* CsLiTcBr₆ (space group P312): r2SCAN+rVV10 Cs-site Vzz -7.05 ×10²¹ V/m², Cs-site field-gradient asymmetry parameter 0.00, unsigned quadrupole coupling constant (QCC) of Cs 0.584 MHz, highest ν_NQR(Cs) 0.125 MHz, Li-site Vzz 0.01 ×10²¹ V/m², Li-site field-gradient asymmetry parameter 0.03